DFT results

When an adsorbed F atom on the Mo(110) surface (the most weakly bound atom of an adsorbed layer of 5.3 F atoms/nm² (3 per cell), with the others left on the surface, most stable site) is calculated with rev-vdW-DF2, the maximum host-atom displacement induced by all F atoms in the cell is 0.17 angstrom and the elastic energy stored in the cell's host lattice by all its fluorine atoms is 0.40 eV.